{"formula": "AlN with an amorphous structure", "case": "reaction Al-N + H2O → Al-OH + H-N of one molecule with one Al-N bond, for one 1.86 Å bond chosen for a low-energy transition state, attacked Al bonded to 4 N, leaving N bonded to 4 Al at 86°, 107° and 162° to that bond", "xc": "r2SCAN on r2SCAN+rVV10 geometries", "remark": "the same calculation in r2SCAN+rVV10 missed its lab check on reaction energies; a learned potential made the glass; other bonds change too; the search is unsure in glasses with a metal; the molecule falls apart with no barrier; the attacked bond doesn't fully break", "ΔE_rxn (vs. free molecule + empty glass, negative = favourable) [eV]": -1.36}
{"formula": "InGaZnO4", "sg": "P2/m, #10", "case": "hafnium–vacancy complex (Hf(In)–V(Zn)), Ga and Zn ordered in rows, charge 0, spin 1/2, on the In site with 6 O at a mean 2.19 Å, about C1 symmetry, nucleus: In with 6 O at 2.11 to 2.24 Å, 4.75 Å from the atom with the most spin", "xc": "HSE", "remark": "this charge is never the stable one; the sign means little, as η is near 1", "e²Qq/h of ¹¹⁵In [MHz]": 176, "η_EFG": 0.97}
{"formula": "B-doped tetragonal (P42/nmc) ZrO2 with B on 6.25% of cation sites and compensating vacancies on 1.56% of O sites", "case": "fully relaxed, single Zr30B2O63 SQS", "xc": "r2SCAN+rVV10", "remark": "this method missed its lab check; the tetragonal cell is distorted, and is tetragonal only on average", "average clamped static dielectric constant": 29.9, "lowest principal low-frequency permittivity at constant strain, electronic plus ionic": 26.1, "intermediate principal static dielectric constant at constant strain": 29.7, "maximum principal static dielectric constant, strain-clamped": 34.0}
{"formula": "CN overlayer on Rh(111)", "case": "1.01 nm² surface supercell", "xc": "rev-vdW-DF2", "φ (coverage 9.9 nm⁻²) [eV]": 8.27, "mean Bader partial charge summed over each adsorbate, at 9.9 adsorbates per square nanometer [e]": -0.34, "φ (coverage 10.9 nm⁻²) [eV]": 8.80, "mean Bader partial charge summed over each adsorbate, at 10.9 adsorbates per square nanometer [e]": -0.31, "φ (coverage 12.9 nm⁻²) [eV]": 9.21, "mean Bader partial charge summed over each adsorbate, at 12.9 adsorbates per square nanometer [e]": -0.27}